First-principles data

gas-phase ion-pair formation e⁻ + AlMe(NCO) → AlMe⁺ + NCO⁻ + e⁻ by PBE0-D3(BJ)//ωB97X-D3(BJ) (remark: not checked against measurements) -> thermochemical threshold energy at 0 K 8.11 eV
reactant complex (RC) for the ligand-exchange reaction NbI5 + AlH(CH3)2 → NbHI4 + Al(CH3)2I in the gas phase, spin singlet by ωB97X-D3(BJ) -> entropy at 298 K and 1 bar relative to the separated reactants -158.4 J/(mol K), total Hirshfeld charge on the first reactant's atoms 0.30 e
short-circuited V(001)/BaTiO3(001)/V(001) capacitor with a tetragonal P4mm film, 17-cation-layer film, TiO2 termination, bcc-V strained to the film lattice, abrupt monodomain model by LDA on r2SCAN+rVV10 geometries (remark: the same calculation in r2SCAN+rVV10 missed its lab check; the electrode is strained by up to 5.9%; carriers spilled into the film in r2SCAN+rVV10, so barriers and fields reflect a pinned band edge, not the interface; includes any change in the interface's bonding) -> change in the electron barrier on polarization switching (pointing away from the electrode minus toward it) 0.21 eV
amorphous Si28B6P4O75 (BPSG, 3 B : 2 P : 14 Si), one He atom, min.-energy site, 1 cell, d(center–nearest atom) = 3.15 Å in pristine glass, min. contact d(He···O) = 3.16 Å by r2SCAN+rVV10 (remark: not checked against measurements; the glass is a bond-switching model) -> solution energy (from the free gas, negative if bound) -0.05 eV, zero-point correction to the solution energy 0.01 eV